Simulation summary

compound  case  method  average Bader charge of V [e]  average Bader charge of Zr [e]  average Bader charge of O [e]  average Bader charge of N [e]
monoclinic ZrO2 of space group P21/c doped with V at a 6.25% cation-site fraction and N at a 3.12% anion-site fraction  stress-free, one quasi-random Zr30V2O62N2 cell  r2SCAN+rVV10  2.16  2.68  -1.33  -1.12